Q: What does SG4 give for cubic Ta15Ru (#221)?
A: The DOS near EF (about ±0.4 eV) is 1.183 states/eV per atom.

Task: estimate the r²SCAN+SOC result for Zr substituting for Ta in ScTaRuIr (F-43m) (1 in 8).
Answer: DOS near EF (about ±0.4 eV) 0.763 states/eV per atom

Q: What does rVV10 give for a titanium-for-tin substitution in orthorhombic CuSbSnS4 (#74) (1 in 4)?
A: The DOS near EF (about ±0.4 eV) is 0.265 states/eV per atom.

Task: estimate the r²SCAN-L result for monoclinic Ag4Au4Ga2Sb (#12) (remark: doubtful: the k-mesh, or the interpolation on it, may be too coarse).
Answer: DOS near EF (about ±0.4 eV) 0.310 states/eV per atom

Task: estimate the TASK result for a lead-for-bismuth substitution in tetragonal Pd6ZnBi (#123) (1 in 4).
Answer: DOS near EF (about ±0.4 eV) 0.647 states/eV per atom

Q: What does SOGGA give for the neutral hydrogen interstitial in monoclinic Ti6RuCu5 (#8) (36-atom cell)?
A: The DOS near EF (about ±0.4 eV) is 0.768 states/eV per atom.

Q: What does mBEEF give for the neutral selenium vacancy in a sheet of Nb3Se2 (45-atom cell)?
A: The DOS near EF (about ±0.4 eV) is 0.444 states/eV per atom.

Task: estimate the r²SCAN+rVV10 result for trigonal Pt5Se6Te4 (#164).
Answer: DOS near EF (about ±0.4 eV) 0.329 states/eV per atom

Task: estimate the r²SCAN result for a carbon-for-oxygen substitution in hexagonal La5Sn3O (#193) (1 in 4).
Answer: DOS near EF (about ±0.4 eV) 0.505 states/eV per atom

Q: What does r²SCAN+SOC give for the neutral magnesium self-interstitial in monoclinic Mg2La3Ga9 (#12) (28-atom cell)?
A: The DOS near EF (about ±0.4 eV) is 0.301 states/eV per atom.

Task: estimate the BEEF-vdW result for Ti2CoIn (P-1).
Answer: DOS near EF (about ±0.4 eV) 0.901 states/eV per atom

Task: estimate the r²SCAN result for the neutral gallium vacancy in tetragonal MgPd2Ga (#123) (32-atom cell).
Answer: DOS near EF (about ±0.4 eV) 0.368 states/eV per atom

Q: What does HSE give for a neutral B interstitial in CaPtGa (P-6m2) (36-atom cell)?
A: The DOS near EF (about ±0.4 eV) is 0.442 states/eV per atom.

Task: estimate the rVV10 result for monoclinic Ti9Ge2Te16 (#12) (middle pair).
Answer: DOS near EF (about ±0.4 eV) 0.595 states/eV per atom and binding energy Eb of the defect pair (negative for attraction) 0.045 eV

Task: estimate the OFR2 result for tetragonal SrMgPd2Ga (#119).
Answer: DOS near EF (about ±0.4 eV) 0.458 states/eV per atom

Q: What does GGA-PBEsol give for orthorhombic CaPt2In7 (#69) (remark: doubtful: it relaxed to a cell whose proportions differ from the given one's by over 8%)?
A: The DOS near EF (about ±0.4 eV) is 0.358 states/eV per atom.